rock-salt InN (space group Fm-3m), +0.75% biaxial strain in the (001) plane by PBEsol (remark: doubtful) -> density of states within about 0.2 eV of the Fermi level 0.025 states/eV per atom
hexagonal ZnCdAsCl (space group P-6m2) by PET-OMAD-S (machine-learned potential) -> energy of formation -0.24 eV per atom
monoclinic PdNi3Ge2Si2 (space group Pm), ε_[001] = +2%, uniaxial by PBEsol -> density of states within about 0.2 eV of the Fermi level 0.316 states/eV per atom, energy relative to the unstrained cell 1.618 meV/atom, uniaxial stress, positive in tension 1.870 GPa
hexagonal W2S3Te (space group P-6m2), P3m1 configuration, 15% heteroatomic pairs by PET-MAD-S 1.6+D3(BJ) (machine-learned potential) -> shear modulus (Hill average) 44.66 GPa, Young's modulus (Hill average) 109.7 GPa, highest zone-centre vibration of the computed cell 427.0 cm⁻¹, energy relative to the P3m1 order with 20% unlike pairs -1.260 meV/atom, Poisson's ratio (Hill average) 0.228
Zr2Sn2Te3Se5, two-dimensional structure, in the Zr2Ti2Te3Se5 lattice by PBE -> mean distance to the nearest neighbour 2.712 Å, height between the outermost atoms 3.946 Å, mean distance from the Sn site to its 6 nearest neighbours 2.793 Å
monoclinic K4AgAuBi2 (space group C2/m), +0.5% equibiaxial strain in (100) by r2SCAN -> mean electron mass 0.31 electron masses
BaSrTi2O6 (space group R3m) by HSE06 -> calculated band gap 3.57 eV [experiment: Ba0.5Sr0.5TiO3 (alloy, Pm-3m): optical gap = 3.96 eV (film)]
Sr3HfNb2O9 (space group P4/mmm) by r2SCAN -> calculated band gap 0.00 eV
Zr2WTiSi4 (space group Pm) by SevenNet-l3i5 (machine-learned potential) -> energy of formation -0.68 eV per atom
TaAs (space group P-6m2) by PBE -> density of states within about 0.2 eV of the Fermi level 0.150 states/eV per atom, mean Fermi velocity 3.830 10⁵ m/s
monoclinic BiVS4 (space group P2/m), ε_[010] = +0.75%, uniaxial by PBE+D3(BJ) -> volume 20.3 Å³ per atom
tetragonal Sr2AlNbO6 (space group P4/mmm) by MACE-MPA-0 (machine-learned potential) -> lowest optical phonon at the zone centre (negative if imaginary) 55.88 cm⁻¹
PbTa2O6 (space group Pnma), +1.6% uniaxial strain along [001], other dimensions held by PBEsol -> energy relative to the unstrained cell 1.963 meV/atom, uniaxial stress, positive in tension 3.381 GPa
4H hexagonal Ag, ε_[1-100] = +0.75%, uniaxial by PBEsol (remark: without LO-TO splitting) -> top optical phonon 180 cm⁻¹
orthorhombic Sn6C5Ge (space group Pmm2) by PET-OMAD-S (machine-learned potential) -> energy of formation 0.72 eV per atom
cubic Ga3InAs4 (space group P-43m) by GFN1-xTB (tight binding) -> volume 24.3 Å³ per atom
rhombohedral PbSnSSe (space group R3m), +2% equibiaxial strain in (0001) by optB88-vdW -> calculated band gap 0.31 eV
monoclinic TaMo3S5Se3 (space group Pm), ε_[001] = -0.75%, uniaxial by optB88-vdW -> calculated band gap 0.00 eV
tetragonal Si2GeSn (space group P-4m2), ε_[001] = -3%, uniaxial by MACE-MPA-0 (machine-learned potential) -> volume 24.4 Å³ per atom
trigonal Ta5MoC6 (space group P-3m1) by PBE -> energy of formation -0.53 eV per atom
Fe8Cu2Zn3B4 (space group Cmmm) by PBE -> lattice constant a 8.229 Å, lattice constant b 15.63 Å, lattice constant c 2.723 Å
monoclinic HfTiS4 (space group P2/m), pressurized to 1 GPa by vdW-DF-cx -> calculated band gap 0.00 eV
ZrNiAl-type HfRuP by revPBE -> energy of formation -1.04 eV per atom
tetragonal PbGeO2Te (space group I4mm) by PBEsol -> volume 18.0 Å³ per atom